## amorphous HfO2 surface with an OH density of 6.7 nm⁻², HfCl4 adsorbed on a full inhibitor layer of 1,2-ethanedithiol (bound by ethanedithiol + OH* → C2H5S2* + H2O; 3.3 per nm²), less one molecule per cell,, 1.19 nm² cell
transition-state theory on optB88-vdW//r²SCAN+rVV10 results
remark: not checked against measurements; one patch of a glass that a learned potential made; with estimated vibrations
Arrhenius E_a for molecular desorption at 250 °C: 1.34 eV
log10(k_des/s⁻¹) for molecular desorption at 150 °C: 1.7
log10(k_des/s⁻¹) for molecular desorption at 250 °C: 4.8
log10(k_des/s⁻¹) for molecular desorption at 350 °C: 6.8

## amorphous SiO2 with 4.1 OH per nm², reaction O-H* + Ru(EtCp)(NC4H4) → O-Ru(EtCp)* + pyrrole (Ru(EtCp)(NC4H4) = (ethylcyclopentadienyl)(pyrrolyl)ruthenium) at a full inhibitor layer of (dimethylamino)trimethylsilane (bound by SiMe3(NMe2) + H* → SiC3H9* + C2H7N; 2.8 per nm²), less one molecule per cell,, 1.45 nm² cell
rev-vdW-DF2//r²SCAN+rVV10 results
remark: not checked against measurements; from a constrained structure, not a true saddle; one patch of a glass that a learned potential made; the slab has a lower form; the top may be a constrained point on the way into the layer
E_TS relative to the separated reactants: 0.49 eV
E_TS − E_IS, with the adsorbed state as initial state (IS): 1.13 eV
E_TS(inhibited) − E_TS(uninhibited), each at its best site: 0.90 eV

## bare tungsten(110), reaction Mo(cht)(CO)3 → Mo(cht)(CO)2* + CO* (Mo(cht)(CO)3 = tricarbonyl(cycloheptatriene)molybdenum) at a full inhibitor layer of butylphosphonic acid (bound by BuPO3H2 → PC4H10O3* + ½ H2; 5.4 per nm²), 1.48 nm² cell
rev-vdW-DF2//r²SCAN+rVV10 results
remark: not checked against measurements; a structure isn't fully relaxed; from a constrained structure, not a true saddle
E_TS relative to the separated reactants: 8.42 eV
E_TS − E_IS, with the adsorbed state as initial state (IS): 8.97 eV
E_TS(inhibited) − E_TS(uninhibited), each at its best site: 13.64 eV

## clean (100) surface of TiN, reaction RuO4 → RuO3* + O* at a full inhibitor layer of 1-hexyne (bound by BuCCH → C6H9* + ½ H2; 5.6 per nm²), 1.78 nm² cell
rev-vdW-DF2//r²SCAN+rVV10 results
remark: not checked against measurements; a surface atom is drawn up, over an unknown barrier; the inhibitors move aside, over an unknown barrier; the top may be a constrained point on the way into the layer; the top of the way in, as none of the reaction's own was located
E_TS relative to the separated reactants: -0.34 eV
E_TS(inhibited) − E_TS(uninhibited), each at its best site: 5.27 eV

## bare ruthenium(0001), reaction MoO2Cl2 → MoO2Cl* + Cl* at a full inhibitor layer of butanal (bound by butanal → C4H7O* + ½ H2; 3.8 per nm²), 1.57 nm² cell
r²SCAN+rVV10 results
remark: not checked against measurements
ΔE_r for forming the adsorbed products from the non-interacting reactants: -1.47 eV

## bare copper(111), (1,3-cyclohexadiene)(methylcyclopentadienyl)iridium adsorbed, 0.88 nm² cell
optB88-vdW//r²SCAN+rVV10 results
remark: not checked against measurements
energy of molecular adsorption, with negative values meaning bound: -0.82 eV